Computed values

Within r²SCAN, CuAu2Ta(110) surface in P4/mmm (8.2 Å thin film) is found to have an avg. NN distance rNN of 2.694 Å, a slab thickness d between the centres of the outermost atoms of 6.285 Å and a separation of the closest pair of atoms of 2.644 Å. The (100) surface of Ba2Au in I4/mcm (15.7 Å film) was studied in HSE06, where its electron work function equals 2.3 eV. AlCoF6(10-10) surface in R-3 (4.3 Å thin film) was studied in HSEsol (remark: doubtful: the cells may differ in a second way, such as a distortion that only some of them made, so their differences needn't come from the stated change), where its calculated bandgap equals 3.4 eV. Zn4Se3Te in I-42m was studied in r²SCAN, where its C33 equals 85.87 GPa, its C44 equals 40.18 GPa, its νH equals 0.294, its polycrystalline longitudinal elastic wave velocity vl equals 4.303 km s⁻¹, its vt (polycrystal) equals 2.324 km s⁻¹ and its Debye temperature from elastic constants equals 268.1 K. Pb at the Bi position in BiCu2O4 in C2/c (on 1 of 4 sublattice sites) was studied in r²SCAN+rVV10, where its electronic density of states near the Fermi level (within about 0.4 eV) equals 0.320 states/eV per atom, its spin polarization near the Fermi level equals -2.09 %, its net μ_spin per cell equals 0.950 μ_B and its largest on-site spin moment equals 0.530 μ_B. Within PBEsol+DMFT, Hf2Ti2N3 in C2/m is found to have a calculated bandgap of 0.0 eV. Rh2Co5RuNi4 in Cm was studied in r²SCAN+rVV10, where its magnetization M equals 1.3 μB per atom. Within r²SCAN, a neutral Pd-on-Fe antisite (next to 3 Fe, 8 Ni and 1 Pd) in Fe4PdNi7 in P-1 (24-atom cell) is found to have an electronic density of states near the Fermi level (within about 0.4 eV) of 0.785 states/eV per atom, a spin polarization near the Fermi level of -64.92 %, a net μ_spin per cell of 32.06 μ_B and a largest on-site spin moment of 3.149 μ_B. Al3PAs2(100) surface in I-4m2 (4.0 Å thin film) was studied in HSE12, where its calculated Eg (direct) equals 3.178 eV. Within LDA, Bi2AuSb(10-10) surface in R-3m (5.0 Å thin film) (remark: doubtful: it includes the strain energy of another functional's geometry) is found to have a γ_surf of 0.4 J/m^2. A neutral Ge vacancy (site 3 of 4) in calcium digermanide in P-3m1 (36-atom simulation cell) was studied in LDA, where its electronic density of states near the Fermi level (within about 0.4 eV) equals 0.221 states/eV per atom. Sn3Si6C in Imm2 was studied in r²SCAN+D3(BJ), where its V/N equals 22 Å³/atom.